Simulation summary

When V6As5P [No. 189] is calculated with PBEsol, the N(E) within ~0.4 eV of EF is 0.710 states/eV per atom and the mixing energy relative to VP and VAs in the P63/mmc structure is 2.832 meV atom⁻¹.